Computed values

At the r2SCAN+rVV10 level, Ge2ZrNbO6 [No. 25] shows an average DOS within approximately ±0.2 eV of the Fermi level of 0.220 states/eV per atom.

According to DFT (PBEsol), HfTiV2O8 [Cm] (+1.2% biaxial strain in the (010) plane) has a volume of 12 Å3/atom.

At the DFT (PBE) level, CoCu5Sn6 [No. 148] shows a volume of 19 Å3/atom.

At the PET-MAD-S 1.6 (machine-learned potential) level, BaSrTi2O6 [No. 38] (+0.75% [001] uniaxial strain) shows an E(ε) − E(0) of 0.259 meV per atom and a uniaxial stress (tension positive) of 0.843 GPa.

According to DFT (PBE), AgAlTe2 [No. 164] has a ΔH_f of -0.2 eV atom⁻¹.

According to DFT (PBEsol), RuCoSi4 [No. 166] (6 GPa) has an average DOS within approximately ±0.2 eV of the Fermi level of 0.344 states/eV per atom.

According to DFT (PBE), ZrS2 [No. 29] has a directionally averaged hole effective mass (harmonic mean) of 0.379 m₀.

According to DFT (PBEsol), IrCo2Pt [No. 119] (ε_biax = +1% in the (100) plane) has an average DOS within approximately ±0.2 eV of the Fermi level of 1.520 states/eV per atom, a ⟨v_F⟩ of 2.699 10⁵ m/s, a spin polarization near E_F of -3.65 %, a max. atomic spin moment m_s of 1.427 μ_B, an E(ε) − E(0) of 2.778 meV per atom and an average of the two in-plane principal stresses (tension taken as positive) of 3.504 GPa.